Computed values

Formula; Space group; Method; Remark; Energy of mixing from Ti and Ag in the P63/mmc structure [meV/atom]
TiAg3; P6_3/mmc; PBEsol+SOC; doubtful: it includes the strain energy of another functional's geometry; 99.86
Ti3Ag; P63/mmc; SCAN+rVV10; doubtful: the cell and its end members may not have kept one structure; 54.42